compound & system & theory & bond length d(Ru–N_ammonia) [Å] & shortest ruthenium–water bond length [Å] & max. ruthenium–water bond length r(Ru–Ow) [Å] \\
\hline
aqueous [Ru(NH3)2(H2O)4]⁴⁺ & octahedral, triplet & B3LYP-D4/C-PCM with no outer waters & 2.052 & 1.976 & 2.027 \\